Computed values

Compound	Space group	System	Theory	Remark	Result
wurtzite ZnO	P63mc	N on O's site, net spin 1 μB at charge 0 and 0 μB at charge -1	DD-r2SCAN	this level is far from its measurements; such values missed their lab check	vertical emission energy if radiative (electron capture at charge 0) 0.53 eV; vertical photoionization energy (electron release from charge -1) 2.16 eV; vertical emission energy if radiative (hole capture at charge -1) 1.19 eV; vertical photoionization energy (hole release from charge 0) 2.82 eV
gas-phase ion-pair formation e⁻ + PdCp → Pd⁺ + Cp⁻ + e⁻	-	-	B2GP-PLYP-D3(BJ)//ωB97X-D3(BJ)	not checked against measurements; a structure keeps a stray imaginary mode	thermochemical threshold energy at 0 K 8.37 eV
H_i in a-In-Ga-Zn-O (In:Ga:Zn = 1:4:1)	-	averaged over samples	HISS + transition-state theory with r2SCAN prefactors	a learned potential made the glass; the activation energy is too high, to judge by measurements	log10 of the defect's diffusivity in cm²/s (charge +1, at 100 °C) -21.8; log10 of the defect's diffusivity in cm²/s (charge +1, at 200 °C) -17.4; log10 of the defect's diffusivity in cm²/s (charge +1, at 300 °C) -14.6; log10 of the defect's diffusivity in cm²/s (charge +1, at 400 °C) -12.7
reaction SiH2F-SiH3 + OH⁻ (Si-Si cleavage, aqueous, Si cluster model)	-	extra explicit waters: 3, etchant: 1 M, mechanism: associative	PBE0-D3(BJ)/SMD//B3LYP-D4	this method missed its lab check	Gibbs energy of the reactant complex relative to the separated reactants (25 °C) 39.5 kJ/mol; Gibbs energy of the first intermediate relative to the separated reactants (adduct, 25 °C) -14.1 kJ/mol; Gibbs energy of the second transition state relative to the separated reactants (Si-Si breaks, 25 °C) 2.7 kJ/mol; Gibbs energy of the second intermediate relative to the separated reactants (with the bond broken and a new group on the center, 25 °C) -4.5 kJ/mol; Gibbs energy of the product complex relative to the separated reactants (25 °C) -101.8 kJ/mol